DFT results

In1 Li1 S2 (Pmc2$_{1}$) by HSE06+D3 → net moment 0.00 μB/atom
H1 Hf1 Nb1 S4 (P6$_{3}$/mmc) by r2SCAN+D4 → calculated band gap 0.91 eV
B1 Be3 (Cmcm) by r2SCAN+rVV10 → energy of formation 0.00 eV/atom
PbV2O6 (C2/m) by r2SCAN meta-GGA → mean electron mass 8.03 m_e
Br2 Cl1 Cs1 Ge1 (Cmc2$_{1}$) by at 0 K, r2SCAN+rVV10 → largest clamped Pockels coefficient r 14.82 pm/V, largest clamped n³r 103.2 pm/V, clamped n³r over the permittivity along the field in the best direction 8.02 pm/V
Cu1 H2 Na1 (I$\bar{4}$2d) by r2SCAN meta-GGA → net moment 0.00 μB/atom
Zr2Te (P4/nmm) by r2SCAN+D4 → energy of formation -0.68 eV/atom
Be4 Na1 P3 (P4/mmm) by r2SCAN+rVV10 → volume 14.6 Å³/atom